{"compound": "the reaction Rh(hfac)(CO)2* → Rh(hfac)(CO)* + CO* on Rh(211) precovered with 4.5 Si per nm²", "system": "1.78 nm² cell, hfac: hexafluoroacetylacetonate", "method": "harmonic transition-state theory on optB88-vdW//rev-vdW-DF2", "remark": "the same calculation in rev-vdW-DF2 missed its lab check on clean surfaces' barriers; DFT didn't follow the whole path; may be too fast, as any rise to the separated fragments isn't counted", "log10 k_fwd (s⁻¹) at 200 °C": 11.2, "log10 k_fwd (s⁻¹) at 300 °C": 11.6, "log10 k_fwd (s⁻¹) at 400 °C": 11.9, "log10 of the reactive sticking coefficient at 300 °C": 0.0}
{"compound": "the reaction RuF5* + Zn* → RuF4* + ZnF* on Ru(0001) precovered with 15.7 Zn per nm²", "system": "1.02 nm² cell", "method": "harmonic transition-state theory on RPBE//rev-vdW-DF2", "remark": "an adsorbed state may be short-lived; it may split as it lands; the barrier may be too low, as DFT didn't follow the whole path; no saddle, as the path falls straight to the products; may be too fast, as any rise to the separated fragments isn't counted", "log10 of the forward rate constant in s⁻¹ at 200 °C, per site at unit coverages": 9.1, "log10 of the forward rate constant in s⁻¹ at 300 °C, per site at unit coverages": 9.7, "log10 of the forward rate constant in s⁻¹ at 400 °C, per site at unit coverages": 10.0}
{"compound": "CH3CH2CH3* dissociation to CH3CH2CH2* + H* at the (100) surface of iridium", "method": "harmonic transition-state theory on rev-vdW-DF2", "remark": "this method missed its lab check on barriers", "log10 k_fwd (s⁻¹) at 200 °C": 9.3, "log10 k_fwd (s⁻¹) at 300 °C": 9.8, "log10 k_fwd (s⁻¹) at 400 °C": 10.1, "300 °C reverse rate constant per site at unit coverages, log10(k/s⁻¹)": 6.5, "log10 of the reactive sticking coefficient at 300 °C": -1.6}
{"compound": "dissociation of adsorbed BH3 into adsorbed BH2 and H on I-precovered Mo(110) (6.2 I atoms per nm²)", "system": "1.12 nm² of surface per periodic cell", "method": "harmonic transition-state theory on r2SCAN+rVV10//rev-vdW-DF2", "remark": "the same calculation in rev-vdW-DF2 missed its lab check on clean surfaces' barriers", "log10 k_fwd (s⁻¹) at 200 °C": 13.0, "log10 k_fwd (s⁻¹) at 300 °C": 13.1, "log10 k_fwd (s⁻¹) at 400 °C": 13.1, "300 °C reverse rate constant per site at unit coverages, log10(k/s⁻¹)": 8.6}